Computed values

- intermetallic NiAl [#221], freestanding [110]-oriented nanowire, 0.47 nm in diameter,, wire stoichiometry Al₃Ni₃, 6 atoms in the 1D unit cell: PBEsol on rescaled r2SCAN geometries (remark: functionals differ widely on its moments; its moments gain little, and may vanish with more k-points) density of states at the Fermi level 0.733 states/(eV atom)
- Cu [#225], freestanding 0.76-nm-thick (110)-oriented thin film, slab of 6 atomic layers, ordered O adlayer (5.5 atoms/nm²) on the top surface: RPBE on rescaled r2SCAN geometries density of states at the Fermi level (per atom of the conductor) 0.507 states/(eV atom)
- Al₃Sc as a non-crystalline solid, from a melt-quench simulation: LDA on PBEsol geometries (remark: a learned potential made the glass) density of states at the Fermi level 0.55 states/(eV atom), energy above the Pm-3m crystal 0.257 eV/atom
- intermetallic RuAl [#221], chlorine atoms randomly occupying ruthenium lattice sites, concentration 12% on the ruthenium sublattice, 6.1 per 100 sites overall: LDA on PBEsol geometries (remark: many defects may have changed form on relaxing) density of states at the Fermi level 0.56 states/(eV atom)
- Ta [#229], freestanding 2.98-nm-thick (100)-oriented thin film, 18 monolayers: DFT (r2SCAN) density of states at the Fermi level 1.05 states/(eV atom)
- MoSi2 [I4/mmm], free-standing 0.77 nm diameter [001] nanowire, 27 atoms per repeat, as Mo9Si18: PBEsol on rescaled r2SCAN geometries density of states at the Fermi level 0.505 states/(eV atom)
- titanium silicide TiSi₂ [#70], N atoms dispersed at random in the lattice interstices, N_defects/N_sites = 11.9/100: DFT-PBEsol (remark: a cell changed shape, which a film might not allow) density of states at the Fermi level 0.42 states/(eV atom)
- molybdenum silicide Mo₅Si₃ [#140], molybdenum atoms randomly occupying silicon lattice sites, concentration 17% on the silicon sublattice, 6.2 per 100 sites overall: DFT-PBEsol density of states at the Fermi level 0.66 states/(eV atom)
- molybdenum phosphide MoP [#187], freestanding [10-10]-oriented nanowire, 0.81 nm in diameter,, wire stoichiometry Mo₁₀P₁₀, 20 atoms in the 1D unit cell: RPBE on rescaled r2SCAN geometries (remark: partly reconstructed from the ideal cut) density of states at the Fermi level (broadened, with the Fermi level inside its gap) 0.342 states/(eV atom)
- Al [#225], freestanding [100]-oriented nanowire, 1.03 nm in diameter,, periodic cell containing 21 atoms: DFT (r2SCAN) density of states at the Fermi level 0.664 states/(eV atom)
- Ru [P63/mmc], free-standing 2.35 nm thick (10-10) film, 20 atomic layers, both faces Ru-terminated and cut 0.78 Å above the next layer: RPBE on rescaled r2SCAN geometries (remark: functionals differ widely on its moments) density of states at the Fermi level 0.976 states/(eV atom)
- ruthenium silicide RuSi [#221], ruthenium atoms randomly occupying silicon lattice sites, concentration 12% on the silicon sublattice, 6.1 per 100 sites overall: DFT-PBEsol density of states at the Fermi level 0.34 states/(eV atom)
- intermetallic Al₂Ca [#227], random vacancies on the Ca sublattice, concentration 18% on the calcium sublattice, 5.9 per 100 sites overall: r2SCAN on PBEsol geometries density of states at the Fermi level 0.54 states/(eV atom)
- nickel silicide NiSi₂ [#225], freestanding 0.45-nm-thick (100)-oriented thin film, 3 atomic planes, top and bottom surfaces terminated by silicon: DFT (r2SCAN) density of states at the Fermi level 0.428 states/(eV atom)
- cobalt silicide CoSi₂ [#225], freestanding 0.75-nm-thick (110)-oriented thin film, slab of 4 atomic layers, ordered Cl adlayer (5 atoms/nm²) on the top surface: DFT (r2SCAN) density of states at the Fermi level (per atom of the conductor) 0.495 states/(eV atom)
- Mo [#229], freestanding 0.91-nm-thick (111)-oriented thin film, 10 monolayers: RPBE on rescaled r2SCAN geometries density of states at the Fermi level 0.805 states/(eV atom)
- NiSi [Pnma], free-standing 0.74 nm diameter [001] nanowire, 20 atoms per repeat, as Ni10Si10: RPBE on rescaled r2SCAN geometries (remark: partly reconstructed from the ideal cut) density of states at the Fermi level 0.610 states/(eV atom)
- CaSi₂ as a non-crystalline solid, from a melt-quench simulation: r2SCAN on PBEsol geometries (remark: a learned potential made the glass) density of states at the Fermi level 0.20 states/(eV atom), energy above the R-3m crystal 0.200 eV/atom
- intermetallic CoAl [#221], freestanding 0.8-nm-thick (110)-oriented thin film, slab of 4 atomic layers, ordered F adlayer (8.9 atoms/nm²) on the top surface: r2SCAN on rescaled PBEsol geometries density of states at the Fermi level (per atom of the conductor) 0.673 states/(eV atom)
- TiSi [Pnma], free-standing 0.48 nm diameter [001] nanowire, 6 atoms per repeat, as Ti3Si3: DFT (r2SCAN) (remark: partly reconstructed from the ideal cut; magnetic here, unlike the bulk, perhaps spuriously; functionals differ widely on its moments) density of states at the Fermi level 0.239 states/(eV atom)
- Ir [#225], freestanding [110]-oriented nanowire, 1.24 nm in diameter,, periodic cell containing 23 atoms: PBEsol on rescaled r2SCAN geometries (remark: functionals differ widely on its moments; its moments gain little, and may vanish with more k-points) density of states at the Fermi level 1.42 states/(eV atom)
- Os [#194], freestanding [2-1-10]-oriented nanowire, 0.81 nm in diameter,, periodic cell containing 10 atoms: DFT (r2SCAN) (remark: magnetic here, unlike the bulk, perhaps spuriously; functionals differ widely on its moments; its moments gain little, and may vanish with more k-points) density of states at the Fermi level 0.996 states/(eV atom)
- rhodium silicide RhSi [#62], freestanding 0.32-nm-thick (001)-oriented thin film, 4 atomic planes, both surfaces ending in Si 0.93 Å above the adjacent Rh plane as cut: DFT (r2SCAN) (remark: the relaxation wasn't fully converged; magnetic here, unlike the bulk, perhaps spuriously; functionals differ widely on its moments) density of states at the Fermi level 0.583 states/(eV atom)
- Ni₂Al₃ as a non-crystalline solid, from a melt-quench simulation: r2SCAN on PBEsol geometries (remark: a learned potential made the glass) density of states at the Fermi level 0.31 states/(eV atom), energy above the P-3m1 crystal 0.215 eV/atom